Q: What does TASK on r2SCAN geometries give for wz-CdS (P6_3mc) with 1.39% Br substitution on the S sublattice, 2.8×10²⁰ cm⁻³ (neutral dopant repeated periodically, cell clamped at the dopant-free r2SCAN+rVV10 lattice, SO coupling ignored) (remark: not checked against measurements)?
A: The height of the Fermi level above the conduction band bottom for rigid-band doping of the pure crystal to the same free-electron density is 0.571 eV and the N(E_F) of the undoped host with rigid bands filled to the same electron concentration is 8.9e+20 per eV per cm³.